Simulation summary

formula, case, method, remark, result
"(111)-oriented CoSi2 with a bare surface ending in the atomic planes Si, Co, Si", "C atom (bonded to 2 F and C, and to Si of the surface; one of 2 alike) of intact adsorbed hexafluorobutadiene, coverage = 0.91/nm2", PBEsol ΔSCF on r²SCAN+rVV10 geometries, "its lab check passed, but had no case like this; at best metastable, as a reacted form is lower", "core-level C 1s binding energy (from the Fermi level, calibrated to one measured line) 288.01 eV"
gaseous pentacarbonyliron (Fe(CO)5), "C atom (bonded to O and Fe; the lower in binding energy of 2 such; one of 3 alike), single molecule in vacuum", r²SCAN ΔSCF on r²SCAN+rVV10 geometries, -, "core-level C 1s binding energy (from the vacuum level, calibrated to one measured line) 293.77 eV; core-level C 1s binding-energy shift (relative to C bonded to 4 H in gaseous CH4) 2.93 eV; initial-state part of the C 1s shift (relative to C bonded to 4 H in gaseous CH4) 4.27 eV; final-state (screening) part of the C 1s shift (relative to C bonded to 4 H in gaseous CH4) -1.34 eV"
bare Mo(110) slab, "C atom (in C2H6N; bonded to 3 H and N; one of 2 alike) of the adsorbed product of the step SiMe3* → SiMe2* + Me* (earlier: SiMe3(NMe2) dissociates at its bond to NMe2), coverage = 0.89/nm2", r²SCAN ΔSCF on r²SCAN+rVV10 geometries, "its lab check passed, but had no case like this; the product may have lower forms", "core-level C 1s binding energy (from the Fermi level, calibrated to one measured line) 285.42 eV"
bare Ru(0001) slab, "C atom (bonded to H, 2 C and Pt; one of 2 alike) of intact adsorbed Pt(MeCp)Me3, coverage = 0.99/nm2", RPBE ΔSCF on r²SCAN+rVV10 geometries, "its lab check passed, but had no case like this; partly dissociated, with a bond stretched by over 18%; at best metastable, as a reacted form is lower", "core-level C 1s binding energy (from the Fermi level, calibrated to one measured line) 284.23 eV"
bare Ir(111) slab, "C atom (bonded to H and 2 C, and to Ir of the surface; C-C 1.49 to 1.51 Å, C-surface Ir 2.08 Å; one of 2 alike) of intact adsorbed CoCp2, coverage = 0.98/nm2", r²SCAN ΔSCF on r²SCAN+rVV10 geometries, "its lab check passed, but had no case like this; partly dissociated, with a bond stretched by over 18%", "core-level C 1s binding energy (from the Fermi level, calibrated to one measured line) 283.66 eV"
"Si(100)-(2×1), with one H on each dimer atom", "C atom (in C4F5; bonded to 2 C and F) of reacted hexafluorobutadiene (split into C4F5 (on Si) and F (on Si)), coverage 0.85 per nm²", HSE06 ΔSCF on r²SCAN+rVV10 geometries, "its lab check passed, but had no case like this; other products may be lower", "core-level C 1s binding energy (from the vacuum level of the adsorbate-free surface, calibrated to one measured line) 292.21 eV"
clean monoclinic HfO2(-111) slab, "C atom (bonded to 3 H and C) of intact adsorbed acetic acid, coverage = 0.76/nm2", HSE06 ΔSCF on r²SCAN+rVV10 geometries, "its lab check passed, but had no case like this; at best metastable, as a reacted form is lower", "core-level C 1s binding energy (from the vacuum level of the adsorbate-free surface, calibrated to one measured line) 290.11 eV"
hydroxyl-covered monoclinic ZrO2(-111) with a bridging OH density of 4.5 × 10¹⁴ cm⁻², "C atom (in C2H5S; bonded to 2 H, C and S) of the adsorbed product of the step OH* + EtSH → SEt* + H2O, coverage = 0.75/nm2", HSE06 ΔSCF on r²SCAN+rVV10 geometries, "its lab check passed, but had no case like this; the product may have lower forms", "core-level C 1s binding energy (from the vacuum level of the adsorbate-free surface, calibrated to one measured line) 289.38 eV"
am-InGaZnO4 with a surface OH concentration of 6.9 per nm², "C atom (bonded to 3 H and Al; C-Al 2.00 Å; one of 2 alike) of intact adsorbed AlMe3, coverage = 0.86/nm2", r²SCAN ΔSCF on r²SCAN+rVV10 geometries, "its lab check passed, but had no case like this; one small patch, and a learned potential made the glass; the surface is metastable, as it has a lower form; at best metastable, as a reacted form is lower", "core-level C 1s binding energy (from the vacuum level of the adsorbate-free surface, calibrated to one measured line) 287.86 eV"
gaseous triethylborane (BEt3), "C atom (bonded to 2 H, C and B; one of 3 alike), single molecule in vacuum", RPBE ΔSCF on r²SCAN+rVV10 geometries, -, "core-level C 1s binding energy (from the vacuum level, calibrated to one measured line) 289.74 eV; core-level C 1s binding-energy shift (relative to C bonded to 4 H in gaseous CH4) -1.10 eV"
bare RuAl(110), "C atom (in C6H15NSi; bonded to 3 H and C; one of 4 alike) of reacted SiH3(NiPr2) (split into C6H15NSi (on Al and Ru) and 2 × H (on Ru)), coverage 1.00 per nm²", PBEsol ΔSCF on r²SCAN+rVV10 geometries, "its lab check passed, but had no case like this; other products may be lower; the hole is probably overscreened in this small cell; a charge-transfer final state, so the main line may lie higher", "core-level C 1s binding energy (from the Fermi level, calibrated to one measured line) 285.13 eV"
AlN(0001) with 75% NH2 and 25% NH3 on the top-layer Al sites, "C atom (in C4HF5; bonded to 2 F and C) of reacted hexafluorobutadiene (split into C4HF5 (with H from the slab, on N) and F (with no bond to the surface)), coverage = 1.00/nm2", r²SCAN ΔSCF on r²SCAN+rVV10 geometries, "its lab check passed, but had no case like this; the slab has an unscreened polarization field; the slab's own field lowers the top's lines by roughly 0.55 eV against the substrate's; other products may be lower", "core-level C 1s binding energy (from the vacuum level of the adsorbate-free surface, calibrated to one measured line) 293.29 eV"
clean (100) facet of the cubic polymorph of TaN (distorted structure), "C atom (in C5H7O; bonded to 2 C, and to Ta of the surface) of reacted acetylacetone (enol) (split into C5H7O (on Ta) and OH (on Ta)), coverage = 0.65/nm2", PBEsol ΔSCF on r²SCAN+rVV10 geometries, "its lab check passed, but had no case like this; the thin slab distorts; the surface is metastable, as it has a lower form; the slab is probably too thin, so it may be 0.4 eV off; other products may be lower", "core-level C 1s binding energy (from the Fermi level, calibrated to one measured line) 282.98 eV"
bare TiN(100) surface, "C atom (bonded to 3 H and Si; one of 3 alike) of intact adsorbed SiMe3(OMe), coverage = 0.86/nm2", RPBE ΔSCF on r²SCAN+rVV10 geometries, "its lab check passed, but had no case like this; the hole is probably overscreened in this small cell", "core-level C 1s binding energy (from the Fermi level, calibrated to one measured line) 285.63 eV"
"silylated SiO2 (α-cristobalite, (101) face) with 2.4 –OSi(CH₃)₃ and 2.4 residual OH per nm²", "C atom (in C3H6O; bonded to 3 H and C; one of 2 alike) of reacted acetone (turned into C4H9O (with CH3 from the slab, on Si)), coverage = 0.61/nm2", r²SCAN ΔSCF on r²SCAN+rVV10 geometries, "its lab check passed, but had no case like this; one of several forms of this termination; other products may be lower", "core-level C 1s binding energy (from the vacuum level of the adsorbate-free surface, calibrated to one measured line) 289.17 eV"
"gaseous 1,2,4-triazole", "C atom (bonded to H and 2 N; C-N 1.32 to 1.36 Å), single molecule in vacuum", r²SCAN ΔSCF on r²SCAN+rVV10 geometries, -, "core-level C 1s binding energy (from the vacuum level, calibrated to one measured line) 292.12 eV; core-level C 1s binding-energy shift (relative to C bonded to 4 H in gaseous CH4) 1.28 eV; initial-state part of the C 1s shift (relative to C bonded to 4 H in gaseous CH4) 2.02 eV; final-state (screening) part of the C 1s shift (relative to C bonded to 4 H in gaseous CH4) -0.74 eV"
gaseous benzaldehyde, "C atom (bonded to H and 2 C; C-C 1.38 to 1.40 Å; one of 2 alike), isolated molecule", RPBE ΔSCF on r²SCAN+rVV10 geometries, -, "core-level C 1s binding energy (from the vacuum level, calibrated to one measured line) 290.52 eV; core-level C 1s binding-energy shift (relative to C bonded to 4 H in gaseous CH4) -0.32 eV"
bare W(110) slab, "C atom (bonded to 3 H and Si; one of 3 alike) of intact adsorbed SiMe3(NMe2), coverage = 0.88/nm2", RPBE ΔSCF on r²SCAN+rVV10 geometries, "its lab check passed, but had no case like this; the hole is probably overscreened in this small cell; a charge-transfer final state, so the main line may lie higher", "core-level C 1s binding energy (from the Fermi level, calibrated to one measured line) 285.12 eV"
gaseous bis(cyclopentadienyl)dimethyltitanium (TiCp2Me2), "C atom (bonded to H, 2 C and Ti; one of 10 alike), isolated molecule", HSE06 ΔSCF on r²SCAN+rVV10 geometries, -, "core-level C 1s binding energy (from the vacuum level, calibrated to one measured line) 290.11 eV; core-level C 1s binding-energy shift (relative to C bonded to 4 H in gaseous CH4) -0.73 eV"
gaseous trimethylaluminium (AlMe3), "C atom (bonded to 3 H and Al; one of 3 alike), single molecule in vacuum", RPBE ΔSCF on r²SCAN+rVV10 geometries, "its lab check passed, but lacked some of these elements", "core-level C 1s binding energy (from the vacuum level, calibrated to one measured line) 289.44 eV; core-level C 1s binding-energy shift (relative to C bonded to 4 H in gaseous CH4) -1.40 eV"
bare (0001) surface of α-Al2O3, "C atom (bonded to 2 O, and to O of the surface) of intact adsorbed CO2, coverage = 0.73/nm2", PBEsol ΔSCF on r²SCAN+rVV10 geometries, "less sure, as electrons probably drifted into a level that the hole pulls down", "core-level C 1s binding energy (from the vacuum level of the adsorbate-free surface, calibrated to one measured line) 295.56 eV"
bare Co(0001) slab, "C atom (bonded to O and Mo, and to 2 Co of the surface) of intact adsorbed Mo(CO)6, coverage = 1.19/nm2", RPBE ΔSCF on r²SCAN+rVV10 geometries, "its lab check passed, but had no case like this; at best metastable, as a reacted form is lower", "core-level C 1s binding energy (from the Fermi level, calibrated to one measured line) 285.59 eV"
gaseous (tert-butylimido)tris(dimethylamido)tantalum (Ta(NtBu)(NMe2)3), "C atom (bonded to N and 3 C), single molecule in vacuum", HSE06 ΔSCF on r²SCAN+rVV10 geometries, "its lab check passed, but lacked some of these elements", "core-level C 1s binding energy (from the vacuum level, calibrated to one measured line) 290.96 eV; core-level C 1s binding-energy shift (relative to C bonded to 4 H in gaseous CH4) 0.12 eV"
gaseous 1-dimethylamino-2-propanol (Hdmap), "C atom (bonded to 3 H and C), single molecule in vacuum", PBEsol ΔSCF on r²SCAN+rVV10 geometries, -, "core-level C 1s binding energy (from the vacuum level, calibrated to one measured line) 290.49 eV; core-level C 1s binding-energy shift (relative to C bonded to 4 H in gaseous CH4) -0.35 eV"
hydroxylated cubic bixbyite Y2O3(111) (3.1 bridging OH/nm²), "C atom (in C6H6N; bonded to H and 2 C; C-C 1.38 to 1.40 Å; one of 2 alike) of the adsorbed product of the step OH* + aniline → NHPh* + H2O, coverage = 0.52/nm2", r²SCAN ΔSCF on r²SCAN+rVV10 geometries, "its lab check passed, but had no case like this; the product may have lower forms", "core-level C 1s binding energy (from the vacuum level of the adsorbate-free surface, calibrated to one measured line) 288.95 eV"
"gaseous (1,5-cyclooctadiene)(ethylcyclopentadienyl)iridium (Ir(EtCp)(cod))", "C atom (bonded to 3 C and Ir), isolated molecule", RPBE ΔSCF on r²SCAN+rVV10 geometries, "its lab check passed, but lacked some of these elements", "core-level C 1s binding energy (from the vacuum level, calibrated to one measured line) 290.09 eV; core-level C 1s binding-energy shift (relative to C bonded to 4 H in gaseous CH4) -0.75 eV"
amorphous Si3N4 with areal densities of 4.3 × 10¹⁴ NH2/cm² and 4.3 × 10¹⁴ NH/cm², "C atom (in C2H6In; bonded to 3 H and In; one of 2 alike) of reacted InMe3 (split into C2H6In (on N) and CH3 (on Si)), coverage = 0.86/nm2", r²SCAN ΔSCF on r²SCAN+rVV10 geometries, "its lab check passed, but had no case like this; one small patch, and a learned potential made the glass; the surface is metastable, as it has a lower form; other products may be lower", "core-level C 1s binding energy (from the vacuum level of the adsorbate-free surface, calibrated to one measured line) 288.02 eV"
bare Cu(111) slab, "C atom (bonded to O and 2 C) of intact adsorbed acetone, coverage = 1.14/nm2", PBEsol ΔSCF on r²SCAN+rVV10 geometries, -, "core-level C 1s binding energy (from the Fermi level, calibrated to one measured line) 286.06 eV"
surface-hydroxylated anatase TiO2(001) (4.7 OH_t/nm²), "C atom (in C6H19N2Si, which has no bond to the surface; bonded to 3 H and N; C-N 1.46 Å) of reacted SiMe2(NMe2)2 (turned into C6H19N2Si (with H from the slab, with no bond to the surface)), coverage = 0.78/nm2", HSE06 ΔSCF on r²SCAN+rVV10 geometries, "its lab check passed, but had no case like this; the real surface's full reconstruction is left out; other products may be lower", "core-level C 1s binding energy (from the vacuum level of the adsorbate-free surface, calibrated to one measured line) 291.18 eV"
bare Rh(111), "C atom (bonded to 3 H and N; one of 6 alike) of intact adsorbed HfCp(NMe2)3, coverage 1.01 per nm²", RPBE ΔSCF on r²SCAN+rVV10 geometries, "its lab check passed, but had no case like this", "core-level C 1s binding energy (from the Fermi level, calibrated to one measured line) 285.40 eV"
bare InP(110) surface, "C atom (bonded to H and 2 C) of intact adsorbed acetylacetone (enol), coverage = 0.68/nm2", HSE06 ΔSCF on r²SCAN+rVV10 geometries, "its lab check passed, but had no case like this; less sure, as electrons probably drifted into a level that the hole pulls down", "core-level C 1s binding energy (from the vacuum level of the adsorbate-free surface, calibrated to one measured line) 289.99 eV"
clean Ge(100)-p(2×2) with buckled dimers, "C atom (bonded to 3 H and C) of intact adsorbed EtSH, coverage = 0.78/nm2", r²SCAN ΔSCF on r²SCAN+rVV10 geometries, "its lab check passed, but had no case like this", "core-level C 1s binding energy (from the vacuum level of the adsorbate-free surface, calibrated to one measured line) 290.25 eV"